1. Cs4Rb2Fe2O5 (space group #12): PBE+U lattice parameter a 7.370 angstrom, unit cell dimension b 12.42 angstrom, unit cell dimension c 7.300 angstrom, conventional-cell β 93.60 °
2. Sr2HfSnO6 (space group #12): mBJ me* 0.52 m_e
3. Li2TaNbO6 (space group R-3), -3.6% uniaxial strain along [0001], other dimensions held: DFT-PBEsol average nearest-neighbour interatomic distance 1.953 angstrom, shortest center-to-vertex distance in the Ta coordination polyhedron 1.968 angstrom, largest Ta–ligand distance in the first coordination shell 1.968 angstrom
4. R8 germanium: PET-MAD-S 1.6 (machine-learned potential) minimum optical phonon frequency ω_min at the Γ point (imaginary modes negative) 68.80 cm^-1
5. Al2PAs (space group R3m): DFT-PBE minimum optical phonon frequency ω_min at the Γ point (imaginary modes negative) 90.29 cm^-1
6. NbMo2S3Se3 (space group #156), +2.25% biaxial strain in the (0001) plane, other dimensions held: GFN1-xTB (tight binding) (remark: doubtful: it relaxed to a cell whose proportions differ from the given one's by over 8%) DOS within ~0.2 eV of EF 0.581 states/eV per atom, strain energy per atom 9.091 meV per atom, average in-plane stress (tensile positive) 3.395 GPa
7. GaAl3B2As6 (space group #8), -1% biaxial strain in the (001) plane: DFT-PBE harmonic average of the effective mass of holes over crystal directions 0.216 m_e, strain energy per atom 2.095 meV per atom, average in-plane stress (tensile positive) -1.610 GPa
8. Pb2HfTiO6 (space group P4mm): SCAN (remark: doubtful) me* 0.49 m_e
9. SrZrSb2 (space group R-3m): rev-vdW-DF2 DOS within ~0.2 eV of EF 0.241 states/eV per atom, mean magnitude of the group velocity on the Fermi surface 5.995 10⁵ m/s
10. WAl4 (space group Cm): DFT-r2SCAN shortest center-to-vertex distance in the Al coordination polyhedron 2.538 angstrom, largest Al–ligand distance in the first coordination shell 3.312 angstrom
11. ZrTiN2 (space group #166), +0.8% biaxial strain in the (0001) plane: PET-MAD-S 1.6 (machine-learned potential) strain energy per atom 1.681 meV per atom, average in-plane stress (tensile positive) 3.055 GPa
12. Zn4ZrP2As2 (space group #123), +1% biaxial strain in the (001) plane: DFT-PBE calculated bandgap 0.0 eV
13. ZrSiO4 (zirconium orthosilicate) (space group #65): GW (G0W0 from PBE) calculated direct gap Eg,dir 3.179 eV
14. AuO2 (gold dioxide) (space group #227): MACE-MPA-0 (machine-learned potential) (remark: without LO-TO splitting) highest-frequency Γ mode without LO–TO splitting 489 cm^-1
15. Zr3Sn3N8 (space group #146): MACE-MPA-0 (machine-learned potential) Hill shear modulus 23.89 GPa, Young's modulus (Voigt–Reuss–Hill average) 66.14 GPa, elastic tensor component C11 138.0 GPa, elastic tensor component C12 79.66 GPa, elastic tensor component C13 69.48 GPa, elastic tensor component C33 145.7 GPa
16. Pt6ZnSi (space group P4/mmm): DFT-PBE formation enthalpy -0.4 eV/atom
17. In6Cr2PtO8 (space group #166): DFT-r2SCAN magnetization M 0.4 Bohr magnetons per atom
18. Fe3Li3Se4 (space group Cm), -1.5% biaxial strain in the (001) plane: DFT-PBEsol DOS within ~0.2 eV of EF 0.802 states/eV per atom, DOS spin polarization near EF -13.22 %, largest atomic spin magnetic moment 2.673 μB, strain energy per atom 1.839 meV per atom, average in-plane stress (tensile positive) -1.240 GPa
19. InAl3O6 (space group #146), +1.5% biaxial strain in the (10-10) plane, other dimensions held: PET-MAD-S 1.6+D3(BJ) (machine-learned potential) strain energy per atom 6.478 meV per atom, average in-plane stress (tensile positive) 7.145 GPa
20. Hg2Be3S2Se3 (space group R3m): DFT-r2SCAN calculated bandgap 0.2 eV
21. WAl (space group #65): DFT (LDA) mean atomic volume 15 Å³/atom
22. NaIO2F2 (space group #63), +1.2% biaxial strain in the (010) plane: PET-MAD-S 1.6 (machine-learned potential) strain energy per atom 1.239 meV per atom, average in-plane stress (tensile positive) 1.028 GPa
23. Ta2Mo2S5Se3 (space group #6), -1% biaxial strain in the (001) plane: PBE+D3(BJ) lattice parameter a 5.616 angstrom, unit cell dimension b 3.245 angstrom, unit cell dimension c 12.28 angstrom, ρ_calc 7.056 g/cm3, average nearest-neighbour interatomic distance 2.450 angstrom, shortest center-to-vertex distance in the Mo coordination polyhedron 2.411 angstrom
24. Co (space group Fm-3m): WC magnetization M 1.7 Bohr magnetons per atom [expt.: saturation moment per atom 1.7 μB (fcc, bulk phase value)]
25. Al7P4As2Sb (space group #1), on the lattice of Ga7P4As2Sb: DFT-PBE (remark: doubtful) me* 0.33 m_e
26. zincblende cuprous chloride, -2% uniaxial strain along [001]: RPBE strain energy per atom 0.515 meV per atom, longitudinal stress in uniaxial tension (+) or compression (−) -0.324 GPa
27. NbTiSi2 (space group #65): WC DOS within ~0.2 eV of EF 0.519 states/eV per atom
28. Mn2AlO4 (space group #74): SCAN DOS within ~0.4 eV of EF 0.332 states/eV per atom, largest atomic spin magnetic moment 4.130 μB
29. CuPt-ordered Ga2PAs, +3% uniaxial strain along [0001], other dimensions held: MACE-MPA-0 (machine-learned potential) strain energy per atom 8.275 meV per atom, longitudinal stress in uniaxial tension (+) or compression (−) 3.877 GPa
30. HfSiC2 (space group P63mc): DFT-r2SCAN harmonic average of the effective mass of holes over crystal directions 0.409 m_e
31. CuPt-ordered In2AsSb, +1.6% biaxial strain in the (11-20) plane: DFT-PBEsol strain perpendicular to the (11-20) plane -1.116 %
32. GeSiN2O (space group #4), -2% uniaxial strain along [010]: DFT-PBEsol lattice parameter a 5.405 angstrom, unit cell dimension b 4.901 angstrom, unit cell dimension c 5.416 angstrom, ρ_calc 3.751 g/cm3, average nearest-neighbour interatomic distance 1.705 angstrom, shortest center-to-vertex distance in the O coordination polyhedron 1.644 angstrom